Simulation summary

## monoclinic hafnium oxide (space group P2_1/c, no. 14), Hg atom occupying a Hf lattice site, spin magnetic moments of 0 and 1 μB in charge states +2 and +1, respectively
HSE results
remark: such energies were too low in their lab check
vertical emission energy if radiative (electron capture at charge +2): 3.60 eV

## R3m phase of InGaZnO4 with aluminum impurities occupying 6.25% of the gallium lattice sites (7.7×10²⁰ per cm³), crystal with Ga and Zn in separate layers, periodic array of neutral dopants, at the undoped r2SCAN lattice, site symmetry 3m
r²SCAN results
remark: not checked against measurements
mean nearest-neighbor distance of Al: 1.866 Å
shortest nearest-neighbor distance of Al: 1.839 Å
longest nearest-neighbor distance of Al: 1.914 Å
displacement of Al from the lattice site: 0.01 Å
mean nearest-neighbor distance of the replaced atom in the undoped host: 1.932 Å

## the gas-phase dissociative ionization e⁻ + ZrOCl2 → ZrCl2 + O⁺ + 2 e⁻
B2GP-PLYP-D3(BJ)//ωB97X-D3(BJ) results
remark: not checked against measurements
thermochemical threshold energy at 0 K: 21.34 eV

## cyclo[C(CH2CH3)(SiI)CHCHCHCH]* → cyclo[C(CH2CH3)(Si)CHCHCHCH]* + I* on the Si-terminated (111) surface of CoSi2
optB88-vdW//rev-vdW-DF2 results
remark: the same calculation in rev-vdW-DF2 missed its lab check; the saddle has no imaginary mode on a rigid slab; an earlier saddle may be higher
activation barrier from the adsorbed reactant: 0.41 eV

## amorphous In2O3, In atom (with a share of the trapped electrons; neighbours O at 2.10, 2.16 and 2.19 Å; nearest metal In at 2.85 Å; 3.41 Å from the defect) at interstitial H (charge -1; as a hydroxyl; nearest metals In at 2.7 Å, In at 2.8 Å, In at 2.9 Å, In at 3.0 Å and In at 3.1 Å)
r²SCAN results
remark: not checked against measurements; a learned potential made the glass; it may ionize in a larger cell; metals trap two of the electrons, and in HSE06 such forms are almost never as stable as charge +1; without the cell's charged background, about 0.2 eV higher per unit of positive charge; with the core hole its sign may differ
initial-state In 1s binding-energy shift (relative to its element's mean in the defect-free film): 0.60 eV
initial-state In 1s binding-energy shift (relative to the same atom without the defect): 0.27 eV

## 4H-silicon carbide, Zr atom occupying a C lattice site, polytype 4H, site C(k), defect charge +2, Zr off-site after relaxation, defect density 1e20 cm^-3, scattering by free carriers excluded, direction-averaged
HSE06 (partly with r2SCAN force constants) + T-matrix and Boltzmann transport results
remark: the same calculation in r2SCAN missed its lab check on dopants that give free carriers; the defect's scattering is probably a little low; from a small supercell, whose images affect the defect strongly
reduction of the lattice thermal conductivity at 300 K: 75 %
added thermal resistivity at 300 K: 6.4 m K/kW

## amorphous In-Ga-Zn oxide (In:Ga:Zn = 2:1:3), O atom (of a hydroxyl; neighbours Zn at 1.97 Å (which has 4 O), Ga at 2.18 Å (5 O), In at 2.26 Å (6 O); H at 1.009 Å; 1.01 Å from the defect) at interstitial H (charge -1; as a hydroxyl; nearest metals Ga at 2.4 Å, Zn at 2.5 Å, Zn at 2.5 Å, In at 2.5 Å and Zn at 2.6 Å)
LAK ΔSCF on r2SCAN geometries results
remark: a learned potential made the glass; it may ionize in a larger cell; metals trap two of the electrons, and in HSE06 such forms are almost never as stable as charge +1; includes a lasting rearrangement of the glass; without the cell's charged background, about 0.2 eV higher per unit of positive charge
core-level O 1s binding-energy shift (relative to its element's mean in the defect-free film): 1.03 eV

## amorphous SiO2 with 4.1 F per nm², C atom (in C4H8O; bonded to 2 H and 2 C; one of 2 alike) of reacted butanal (inserted into a surface Si-O bond), coverage 0.69 per nm²
r2SCAN on r2SCAN+rVV10 geometries results
remark: one small patch, and a learned potential made the glass; the surface is metastable, as it has a lower form; other products may be lower
Bader charge of C (ground state): 0.06 e
Bader charge of C (with the core hole, counting its charge): -1.04 e
adsorbate's gain of Bader electrons with the core hole (which overstates the charge transfer): 0.15

## gas-phase reaction Ru(dmbd)(CO)2 + SiH3NHSiH3 → RuH(N(SiH3)2)(dmbd)(CO)2, second reactant: a molecular model of an imide bridge; surface modeled: silicon nitride; dmbd: 2,3-dimethylbutadiene
transition-state theory with Eckart tunneling on ωB97M-V//ωB97X-D3(BJ) results
remark: not checked against measurements
log10 of the reaction probability per collision (100 °C, high-pressure limit): -14.4
log10 of the reaction probability per collision (200 °C, high-pressure limit): -13.0
log10 of the reaction probability per collision (300 °C, high-pressure limit): -11.9
log10 of the reaction probability per collision (400 °C, high-pressure limit): -11.2

## Al(CH3) adsorbed on the mixed aluminum/scandium-terminated (111) face of Al3Sc already covered with 9.5 carbon atoms per square nanometer, surface cell area 1.16 nm²
r2SCAN+rVV10//rev-vdW-DF2 results
remark: the same calculation in rev-vdW-DF2 missed its lab check on clean surfaces; the surface itself rearranges; the layer rearranges into a higher form than its reference, and a lower one may exist; the layer has a lower arrangement that the search missed; may include a further rebuilding of the surface
formation energy (against Al(s), CH4(g) and H2(g)): -0.69 eV
change in adsorption energy from the clean surface (positive if weaker): -0.72 eV

## gaseous ReF2⁺, quintet, cation of: rhenium difluoride
r2SCAN-D4//ωB97X-D3(BJ) results
electronic energy of the triplet relative to the quintet: 0.65 eV

## one Al atom on free-standing pristine monolayer 1H-WS2, where it lands
r2SCAN+rVV10 results
remark: the spin state depends on the k-mesh
Hirshfeld moment of Al: 0.00 μB
net spin moment: 1 μB

## dissociation of adsorbed PH3 into PH2* and H* on Si-terminated NiSi2(111)
rev-vdW-DF2 results
remark: this method missed its lab check
activation barrier from the adsorbed reactant: 0.31 eV
energy of the transition state relative to the gas-phase reactant: -0.07 eV

## SiCl2CH2CHCH2* → CH2CHCH2* + SiCl2* step on the Si-terminated PtSi(011) surface, indexed with b < a < c
harmonic transition-state theory on r2SCAN+rVV10//rev-vdW-DF2 results
remark: the same calculation in rev-vdW-DF2 missed its lab check on barriers
log10 of the forward rate constant in s⁻¹ (200 °C): 0.1
log10 of the forward rate constant in s⁻¹ (300 °C): 2.7
log10 of the forward rate constant in s⁻¹ (400 °C): 4.4
log10 of the backward rate constant in s⁻¹ (300 °C, per site at unit coverages): 4.6

## amorphous Al2O3 with 7.2 OH per 100 Å² of surface, reaction O-H* + MoCp2H2 → O-MoH2(C5H5)* + CpH (MoCp2H2 = bis(cyclopentadienyl)dihydridomolybdenum) at a full inhibitor layer of bis(dimethylamino)dimethylsilane (bound by SiMe2(NMe2)2 + H* → SiC4H12N* + C2H7N; 1.8 per nm²), 1.11 nm² supercell
rev-vdW-DF2//r2SCAN+rVV10 results
remark: not checked against measurements; one patch of a glass that a learned potential made; the slab has a lower form
transition-state energy (relative to the separated reactants): 2.09 eV
activation barrier (from the adsorbed state): 2.64 eV
shift of the transition-state energy by the inhibitor (inhibited less uninhibited surface, each at its best site): 1.45 eV
reaction energy (from the separated reactants to the adsorbed products): 1.23 eV
reaction energy (from the separated reactants to the separated products): 1.38 eV

## Sc-substituted wurtzite GaN (29.2% cation-site substitution), 0 GPa, Ga34Sc14N48 quasirandom supercell, single configuration
HSE results
remark: this method missed its lab check
calculated band gap (counting any defect levels): 3.71 eV